Calculated properties

Within r2SCAN, Al substituting for Ru at the Σ5 (310)[001] symmetric tilt grain boundary in CsCl-type RuAl (substituting on the most open Ru site, one antisite atom per 0.84 nm²) (remark: not checked against measurements) is found to have a segregation energy from a substitutional site in bulk RuAl (negative if bound) of -1.10 eV.